Calculated properties

SrPb₃ intermetallic (Pm3̄m)
functional: r2SCAN+rVV10
total magnetic moment per atom: 0.0 μB per atom

P₂Te₂U₃ (I2₁3)
functional: DFT-PBE
total magnetic moment per atom: 1.1 μB per atom

strontium chromium oxide (Sr₃CrO₅) (Pmmn)
functional: r2SCAN+U
remark: the magnetic order is undecided
total magnetic moment per atom: 0.0 μB per atom

lutetium titanium oxide (LuTiO₃) (Pnma)
functional: r2SCAN+U+rVV10
total magnetic moment per atom: 0.2 μB per atom

delafossite CuInO2 (R-3m)
functional: DFT-r2SCAN
total magnetic moment per atom: 0.0 μB per atom

Y₃URu₄ intermetallic (I4̄3m)
functional: DFT-PBE
total magnetic moment per atom: 0.0 μB per atom

iron germanide (Fe₂Ge) (P6/mmm)
functional: DFT-r2SCAN
total magnetic moment per atom: 0.0 μB per atom

Pa₂USn intermetallic (P4/mmm)
functional: DFT-r2SCAN
total magnetic moment per atom: 0.0 μB per atom

sodium beryllium arsenide (NaBeAs) (P4/nmm)
functional: DFT-PBE
total magnetic moment per atom: 0.0 μB per atom

niobium iron antimonide (F4̄3m)
functional: DFT-r2SCAN
total magnetic moment per atom: 0.0 μB per atom

TaO2Cl2 (P-1)
functional: r2SCAN+rVV10
total magnetic moment per atom: 0.0 μB per atom

silver telluride (AgTe) (Cmcm)
functional: DFT-PBE
total magnetic moment per atom: 0.0 μB per atom

Ta2BSe2 (R-3m)
functional: r2SCAN+rVV10
total magnetic moment per atom: 0.0 μB per atom

AuPSe₃Tl (C2/m)
functional: DFT-PBE
total magnetic moment per atom: 0.0 μB per atom

cadmium tin antimonide (CdSnSb₂) (Pmc2₁)
functional: r2SCAN+rVV10
total magnetic moment per atom: 0.0 μB per atom

CsLi₂Bi intermetallic (Fm3̄m)
functional: r2SCAN+rVV10
total magnetic moment per atom: 0.0 μB per atom

TaNbS4 (P-6m2)
functional: r2SCAN+rVV10
total magnetic moment per atom: 0.1 μB per atom

CuFe₂LiSe₂Te₂ (P222₁)
functional: DFT-PBEsol
total magnetic moment per atom: 0.0 μB per atom

La3Cu4Sn4 (Immm)
functional: DFT-r2SCAN
total magnetic moment per atom: 0.0 μB per atom

LuFe2HfO6 (Pc)
functional: r2SCAN+U
total magnetic moment per atom: 0.0 μB per atom

BaAg₂Sn₂ intermetallic (I4/mmm)
functional: DFT-PBE
total magnetic moment per atom: 0.0 μB per atom

TiSbTe2 (P-3m1)
functional: r2SCAN+rVV10
total magnetic moment per atom: 0.0 μB per atom

As₂S₂Se (Cmc2₁)
functional: r2SCAN+rVV10
total magnetic moment per atom: 0.0 μB per atom

KNbB2O6 (P1)
functional: r2SCAN+rVV10
total magnetic moment per atom: 0.0 μB per atom